Computed values

trigonal MgInGaF6 (space group P312, No. 149) | r²SCAN | quadrupole coupling size (In): 51.9 MHz | highest NQR line (In): 8.65 MHz | field gradient Vzz (Ga): 0.96 ×10²¹ V/m² | field gradient's asymmetry (Ga): 0.00 | quadrupole coupling size (Ga): 3.96 MHz | highest NQR line (Ga): 1.98 MHz
monoclinic Hf5Sb (space group C2/m, No. 12) | r²SCAN | states at the Fermi level per eV per atom of its element (Hf 5d): 0.76 | states at the Fermi level per eV per atom of its element (Sb 5s): 0.014 | states at the Fermi level per eV per atom of its element (Sb 5p): 0.15
CaAu3 (space group Pmmn) | r²SCAN | wavelength (dip in reflectance): 700 nm | reflectance (dip in reflectance): 66 %
MnFe6Ga (space group P-6m2) | r2SCAN+SOC | spin magnetisation: 1.22 T
monoclinic Cs5InCl6 (space group C2/m, No. 12) | r2SCAN+rVV10 | volume: 39.6 Å³ per atom
trigonal BiCoRuO6 (space group P312, No. 149) | r2SCAN+U | site moments (Co): -0.03 μB | site moments (Ru): 1.24 μB | site moments (O): 0.07 μB
AgNiSe2 (space group R-3m) | r²SCAN | states at the Fermi level per eV per atom of its element (Ag 4d): 0.065 | states at the Fermi level per eV per atom of its element (Ni 3d): 0.33 | states at the Fermi level per eV per atom of its element (Se 4p): 0.34
FeZr4Se8 (space group C2/m) | r²SCAN | magnetic moment: 0.00 μB per atom
rhombohedral CaLa2ZrO6 (space group R-3, No. 148) | r2SCAN shifted to the HSE06 gap | onset of direct absorption at 1 per μm: 6.09 eV | calculated onset above band gap: 0.18 eV | onset of direct absorption at 10 per μm: 6.20 eV | direct absorption at 589 nm: 0.00 per μm | efficiency of an ideal solar cell 0.5 μm thick by direct absorption: 0.0 %
tetragonal V5Mo4Al (space group P4/mmm, No. 123) | r²SCAN | states at the Fermi level per eV per atom of its element (V 3d): 0.58 | states at the Fermi level per eV per atom of its element (Mo 4d): 0.35 | states at the Fermi level per eV per atom of its element (Al 3p): 0.12
Ba2Zn5Sn3 (space group Ibam) | r²SCAN | nearest neighbours (Zn–Zn): 2.63 Å | nearest neighbours (Zn–Sn): 2.74 Å | nearest neighbours (Ba–Zn): 3.48 Å
monoclinic Ra2CdO2Cl2 (space group C2/m, No. 12) | r2SCAN+rVV10 | electron effective mass: 0.39 electron masses